Simulation summary

Within PBEsol + dilute-defect thermodynamics, Al5W in P6322 (0.2 at.% excess Al) (remark: the same calculation in r2SCAN missed its lab check on diffusion in compounds; a lower path may exist) is found to have an effective activation energy at 300 °C of diffusion by the W antisite-vacancy pair, formation plus migration (in the basal plane) of 6.33 eV and an effective activation energy at 300 °C of diffusion by the divacancy, formation plus migration (in the basal plane) of 5.88 eV.